DFT results

| compound | symmetry | functional | formation enthalpy [eV atom⁻¹] | experiment |
|---|---|---|---|---|
| LiF | P63/mmc | r2SCAN | -3.15 | LiF (Fm-3m): formation enthalpy = -147.45 kcal/mol (single crystal, 298.15 K) |
| B1 Ir3 Pa1 | Pm-3m, no. 221 | r2SCAN | -0.55 | - |
| URhGe | Pnma | r2SCAN | -0.74 | - |
| B1 Lu1 O3 | Pnma, no. 62 | PBE | -2.96 | - |
| Cs1 Rb2 Se2 Tl1 | Pmn21, no. 31 | r²SCAN+rVV10 | -1.09 | - |
| Ag1 Au1 S1 | P21, no. 4 | r2SCAN | -0.13 | - |
| Ag1 Li1 Na1 Sb1 | F-43m, no. 216 | HSE06 | -0.46 | - |
| Cs6Pr4Te9 | P2/m | PBE | -1.32 | - |
| Y2Te3 | C2/m | r²SCAN+rVV10 | -1.62 | - |
| Co2Ga5Ge | Pnnm | r2SCAN | -0.09 | - |
| O2 Se1 Tm2 | P63/mmc, no. 194 | r2SCAN | -3.48 | - |
| Mn1 O3 Ru1 | R-3, no. 148 | r²SCAN+U | -1.55 | - |
| Ba2 Mg1 O6 Te1 | Fm-3m, no. 225 | PBE | -2.25 | - |
| F7 K1 Pd1 V1 | C2/c, no. 15 | r²SCAN+U | -2.61 | - |
| Cr1 Li2 O3 | R3m, no. 160 | r²SCAN+U | -2.10 | - |
| As2 Mn1 Sr2 | Ibam, no. 72 | r2SCAN | -1.19 | - |